First-principles data

gallium zinc oxide (amorphous, 2 Ga per 1 Zn), Ga atom (bonded to 5 O at 1.82 to 2.16 Å), quenched structure 1, no defects by r²SCAN (remark: such values missed their lab check; a learned potential made the glass; the sign means little, as η is near 1) => C_Q (e²qQ/h) of ⁷¹Ga -21.3 MHz, asymmetry parameter of the nuclear quadrupole interaction 0.94
gas-phase electron-impact dissociative ionization e + GeHI$_3$ → GeHI$_2$⁺ + I + 2e by PBE0-D3(BJ)//ωB97X-D3(BJ) (remark: not checked against measurements) => thermodynamic threshold (T = 0 K) 10.15 eV
single Ta-for-Al substitution 4.3 Å under the mixed Al–Rh termination of RhAl(110) by r2SCAN+rVV10 on rescaled rev-vdW-DF2 geometries (remark: the same calculation in rev-vdW-DF2 missed its lab check on pure metals) => substitution energy E$_{sub}$ (Ta on the Al site, elemental solid reference states) 1.65 eV
Zr5Pd9P7 (Amm2), r2SCAN structure, axes a < c < b by HSE06 => G/A (ballistic) across (001) 0.143 ×10¹⁵ S/m², G/A (ballistic) across (100) 0.152 ×10¹⁵ S/m², G/A (ballistic) across (010) 0.102 ×10¹⁵ S/m², G/A (ballistic) across (110) 0.152 ×10¹⁵ S/m², G/A (ballistic) across (101) 0.162 ×10¹⁵ S/m², G/A (ballistic) across (011) 0.142 ×10¹⁵ S/m²
amorphous-phase InGaZnO$_4$, In atom (neighbours O at 2.15, 2.21, 2.22 and 2.25 Å; H at 2.09 Å; nearest metal Zn at 2.97 Å; 1.85 Å from the defect) with the most spin in its sphere at an O vacancy holding one H (charge 0; as H on metal; the missing O was bonded to 1 In, 1 Ga and 1 Zn; nearest metals In at 1.9 Å, Zn at 2.0 Å, Ga at 2.3 Å, In at 2.8 Å and In at 3.5 Å) by r²SCAN (remark: not checked against measurements; a learned potential made the glass; it may ionize in a larger cell; this method's Ga and In couplings were 30 to 70% too small in two measured radicals; the isotropic part lacks core polarization; this form is never the stable one in HSE06) => ¹¹⁵In isotropic hyperfine coupling constant 3255 MHz, ¹¹⁵In HFCC (smallest-magnitude principal component) 3201 MHz, intermediate-magnitude principal value of the ¹¹⁵In hyperfine tensor 3205 MHz, principal value of A(¹¹⁵In) with the largest magnitude 3357 MHz
amorphous-phase In$_2$O$_3$, O atom (bonded to 3 In; 3.03 Å from the defect) at an O vacancy holding two H (charge 0; as two H on metals; the missing O was bonded to 4 In; nearest metals In at 2.0 Å, In at 2.2 Å, In at 2.3 Å, In at 2.6 Å and In at 3.7 Å) by r²SCAN (remark: such values missed their lab check; a learned potential made the glass) => electric quadrupole coupling constant C_Q of the O-17 nucleus 3.98 MHz, asymmetry parameter of the nuclear quadrupole interaction 0.21
the reaction Mo(CH2CHCHCH2)2* + O* → Mo(CH2CHCHCH2)* + CH2CHCH(CH2)O* on Mo(110) by rev-vdW-DF2 (remark: this method puts whole depositions too far uphill) => reaction energy with each species adsorbed separately 1.77 eV
Al-doped wurtzite Ga$_{0.75}$Sc$_{0.25}$N with Al on 16.7% of cation sites, σ = 0, single SQS configuration, Ga$_{28}$Sc$_{12}$Al$_8$N$_{48}$ by r2SCAN+rVV10 => mean in-plane Born effective charge of Ga (plane normal to c) 2.67 e, mean Z*$_∥$(Ga), parallel to c 2.77 e, mean in-plane Born effective charge of Al (plane normal to c) 2.67 e, mean Z*$_∥$(Al), parallel to c 2.78 e, mean in-plane Born effective charge of Sc (plane normal to c) 3.01 e, mean Z*$_∥$(Sc), parallel to c 3.29 e
aqueous Al-N scission with H$_3$PO$_4$ as the etching species (Al(OH)$_2$(H$_2$O)-NHAl(OH)$_2$(H$_2$O) cluster for AlN), with 3 extra explicit water molecules and 1 M etchant, route where the new group first attaches to the metal by ωB97M-V/C-PCM//B3LYP-D4 (remark: this method missed its lab check; includes the metal's uptake of water; the metal may hold too few waters; forms with a further bridge, which can be much lower, were left out) => ΔG of the reactant complex vs. separated reactants (25 °C) -12.7 kJ/mol, activation free energy from the separated reactants to the first transition state (Al–O bond formation) at 25 °C -9.1 kJ/mol, Gibbs free energy of the intermediate (bond intact, new non-water ligand on the metal) relative to the separated reactants at 25 °C -64.9 kJ/mol, Gibbs energy of the Al–N cleavage transition state (TS2) at 25 °C measured from the reactants at infinite separation -14.6 kJ/mol, Gibbs free energy of the product complex relative to the separated reactants at 25 °C -93.3 kJ/mol
interstitial F segregated to the B20 CoSi(001)/TiN(111) interface with Ti termination of the TiN, 1 solute per 1.15 nm², 6:15 surface unit cell match, twist angle 0°, TiN strain 1.5% and -2.4% by r²SCAN (remark: this method missed its lab check; an idealized interface, with no sites tried inside the TiN; may not be fully relaxed; the host has moments that may be an artifact; the interface was relaxed in a higher electronic state; the conductor would break within itself first) => Δ(2γ_int) per solute atom in the Rice-Wang model, solute on the TiN fracture surface (negative = embrittling) -3.22 eV, ΔW$_{sep}$/A, solute on the TiN fracture surface -0.45 J m-2
gaseous GeH3(NHMe), name: (methylamino)germane by ωB97X-D3(BJ) => Hirshfeld atomic charge of Ge 0.33 e, algebraically smallest Hirshfeld (stockholder) charge on one hydrogen atom bound solely to the central germanium -0.07 e, maximum Hirshfeld charge among terminal H ligands on the Ge center -0.06 e, Hirshfeld charge on the methylamido ligand -0.14 e
NbAs (niobium arsenide) (I4$_1$md), unsupported Ø 0.62 nm nanowire with [100] axial orientation, made, 6 atoms/cell, cell formula Nb$_3$As$_3$ by RPBE on rescaled r2SCAN geometries => electronic density of states at the Fermi energy, N(E$_F$) 0.772 states/(eV atom)
gas-phase dissociation SiMe(OEt)3 → Si(OEt)3 + CH3 by r2SCAN-D4//ωB97X-D3(BJ) (remark: not checked against measurements) => bond dissociation energy D_0 3.79 eV
CH$_3$CHCH* dissociation to CH$_2$CHCH* + H* on the CoSi$_2$(110) surface exposing both Co and Si by r2SCAN+rVV10//rev-vdW-DF2 (remark: not checked against measurements) => reaction energy with each species adsorbed separately -0.14 eV
InSr (Fdd2), r²SCAN meta-GGA geometry, axes labelled b, a, c from longest to shortest by PBEsol + Boltzmann transport with a constant mean free path (remark: the same calculation in r2SCAN missed its lab check; so anisotropic that a polycrystal's value can lie far from the mean) => 295 K Hall concentration (unsigned, from the mean Hall coefficient) 0.289 ×10²² cm⁻³, Hall mobility per nm of mean free path at 295 K 2.79 cm2/V·s
adsorbed Si atom on RuAl(100) with Al termination, most favorable site, 1.4 Si atoms nm⁻² by RPBE on rescaled rev-vdW-DF2 geometries (remark: the same calculation in rev-vdW-DF2 missed its lab check on pure metals) => adsorption energy (Si taken from solid Si, negative if exothermic) 0.09 eV